First-principles data

## amorphous InGaZnO4 of low density (5.53 g/cm³), O atom (bonded to 1 Ga and 2 Zn; 3.21 Å from the defect) at an O vacancy holding one H (charge -1; as H on metal; the missing O was bonded to 2 In and 1 Ga; nearest metals In at 1.9 Å, Ga at 1.9 Å, In at 2.1 Å, Zn at 3.9 Å and Zn at 3.9 Å)
HSE06 on r²SCAN geometries results
remark: such values missed their lab check; a learned potential made the glass; metals trap two of the electrons, and in HSE06 such forms are almost never as stable as charge +1
quadrupole coupling C_Q of ¹⁷O: -4.78 MHz

## a-SiO₂ with an OH site density of 4.1 sites/nm², reaction [C4H9O3P]H* + Ru(EtCp)(dmpd) → [C4H9O3P]Ru(EtCp)* + Hdmpd (Ru(EtCp)(dmpd) = (2,4-dimethylpentadienyl)(ethylcyclopentadienyl)ruthenium) at a full inhibitor layer of butylphosphonic acid (bound by BuPO3H2 + OH* → PC4H10O3* + H2O; 3.4 per nm²), less one molecule per cell,, cell footprint 1.45 nm²
HSE06-D3(BJ)//r²SCAN+rVV10 results
remark: not checked against measurements; from a constrained structure, not a true saddle; one patch of a glass that a learned potential made; the slab has a lower form
transition-state energy (relative to the separated reactants): 0.20 eV
activation barrier (from the adsorbed state): 1.19 eV